Calculated properties

formula; symmetry; theory; average lattice thermal conductivity at 300 K [W/(m·K)]; κL perpendicular to c at 300 K [W/(m·K)]; lattice thermal conductivity κL along c at 300 K [W/(m·K)]; mean phonon thermal conductivity κph at 300 K, excluding phonon-isotope scattering [W/(m·K)]
In3Ga3Al2N8; R3m; PET-OMAD-S (machine-learned potential); 50.43; 62.70; 25.89; 52.40